First-principles data

Formula, Case, Functional, Remark, ¹⁷O quadrupolar coupling constant C_Q [MHz]
amorphous In-Ga-Zn-O (In:Ga:Zn = 10:1:1), "O atom (bonded to 3 In and 1 Zn at 1.98 to 2.39 Å), defect-free, quenched sample 1", r²SCAN with semicore states, such values missed their lab check; a learned potential made the glass, -2.16